First-principles data

## LaPd4In2, (101) film, about 9 Å thick (on the ordered crystal's own axes), with Sn for the outermost In
LDA results
DOS near EF (about ±0.2 eV): 0.460 states/eV per atom

## ordered WS1.5Te0.5 in P3m1, neutral V(Te) center (site 2 of 2), supercell size: 36 atoms, reference: pure elements
PET-MAD-S 1.6+D3(BJ) (machine-learned potential) results
defect formation energy: 1.5 eV

## MgAg2Cu in I-4m2
PET-OMat-S (machine-learned potential) results
lowest optical-branch frequency at the BZ center (negative for an imaginary mode): 101.7 cm^-1

## (11-20)-oriented HfCo2P2 surface in P-3m1, t_film = 12.7 Å
rMS-RPBEl results
remark: doubtful: it includes the strain energy of another functional's geometry
surface energy per unit area: 1.9 J/m^2

## MgNi2Al in P4/mmm
r2SCAN results
DOS near EF (about ±0.2 eV): 0.519 states/eV per atom
average electron speed at the Fermi level: 4.927 10⁵ m/s

## MgCd3Te3Se in R3m
SCAN results
mh* (harmonic average over directions): 0.266 m_e
excess enthalpy over a mechanical mixture of P-43m MgCd3Te4 and P-43m MgCd3Se4: 10.68 meV atom⁻¹

## ZrPtCuAl in F-43m
PET-OMAD-S (machine-learned potential) results
lowest optical-branch frequency at the BZ center (negative for an imaginary mode): 74.18 cm^-1

## (10-10)-oriented Fe3Sn surface in P6_3/mmc, t_film = 9.3 Å
HSE06 results
net magnetic moment μ: 2.1 μB/atom

## Mg4IrPtAl2 in P-6m2, Ca(Mg) center (next to 3 Al, 3 Ir, 4 Mg and 1 Pt), site fraction 1/16
HSE06 results
DOS near EF (about ±0.4 eV): 0.368 states/eV per atom

## CsNaCuP in P2_1/m, Si(P) center, site fraction 1/8
r2SCAN results
ΔE_sub: 2.2 eV

## Zr5Sc3Fe2Co6 in C2
PBEsol+DMFT results
maximum long-time d-shell magnetic moment in the paramagnetic phase: 0.510 Bohr magnetons
max. instantaneous d moment: 1.737 Bohr magnetons
quasiparticle mass enhancement factor m*/mb: 1.742

## Bi2SeSCl2 in Pmc21
GW (G₀W₀@PBE) results
calculated band gap: 2.6 eV

## ordered SnS1.5Se0.5 in Cm, nanosheet, 2-layer
r2SCAN+D3(BJ) results
mh* (harmonic average over directions): 0.472 m_e

## TaWS2Se2 in P3m1, neutral Se(W) center, supercell size: 24 atoms, reference: pure elements
MS-B86bl results
remark: doubtful: it includes the strain energy of another functional's geometry
defect formation energy: 5.1 eV

## FeCo5Zn2 in I4/mmm
PBEsol results
net magnetic moment μ: 1.2 μB/atom

## NbW2SnS8 in P3m1, neutral V(S) center (site 1 of 8), calculated in a cell of 36 atoms
optB88-vdW results
DOS near EF (about ±0.4 eV): 0.285 states/eV per atom

## Sr2Ag3GaAl4 in P-4m2
PBEsol results
stiffness matrix element C33: 92.17 GPa
stiffness matrix element C44: 29.84 GPa
isotropic Poisson ratio (VRH): 0.325

## calcium orthostannate (Ca2SnO4) in Pbam
B3PW91 results
calculated max. energy gap near EF: 4.812 eV
calculated gap between the highest occupied and lowest unoccupied levels: 4.812 eV
measured: band gap = 5.05 eV

## Zr4MnRh3 in P4/mmm, Ta(Zr) center (8-fold site), site fraction 1/16
BEEF-vdW results
remark: doubtful: it includes the strain energy of another functional's geometry
ΔE_sub: 1.1 eV

## Cu5Al4 in I4/mmm, Ni substituting for Cu (next to 4 Al and 8 Cu), 1 in 15
AM05 results
DOS near EF (about ±0.4 eV): 0.281 states/eV per atom

## GeSi3 in Pmmn, (001) surface, 16.4 Å film, hydrogen-capped
HSE12 results
electron affinity: 3.5 eV

## FeSN in Pmn2_1
MACE-MPA-0 (machine-learned potential) results
bulk modulus K: 151 GPa

## HfZr5P6 in C2/m, Ti(Zr) center (site 3 of 3), site fraction 1/15
r2SCAN+SOC results
remark: doubtful: it includes the strain energy of another functional's geometry
ΔE_sub: 0.8 eV

## (010)-oriented Zr2CoGe2 surface in C2/m, t_film = 5.9 Å
PBEsol results
WF: 4.2 eV